Q: What does GAM give for a neutral Cd vacancy (site 2 of 3) in Cd7HgS2Se6 (P3m1) (32-atom cell, from the pure elements) (remark: doubtful: it includes the strain energy of another functional's geometry)?
A: The defect formation enthalpy ΔHf is 2.87 eV.

Task: estimate the r2SCAN meta-GGA result for a neutral O vacancy (next to 1 Ru) in Sr4RuFeO8 (Cmmm) (28-atom cell, from the pure elements).
Answer: defect formation enthalpy ΔHf 4.45 eV

Q: What does PET-MAD-S 1.6+D3(BJ) (machine-learned potential) give for a neutral Zn vacancy (site 1 of 2) in MgHg3Zn2Te6 (P3m1) (36-atom cell, from the pure elements)?
A: The defect formation enthalpy ΔHf is 2.60 eV.

Task: estimate the DFT-LDA result for a neutral Ba self-interstitial in BaGa3Si (I4mm) (45-atom cell, from the pure elements) (remark: doubtful: it includes the strain energy of another functional's geometry).
Answer: defect formation enthalpy ΔHf 2.61 eV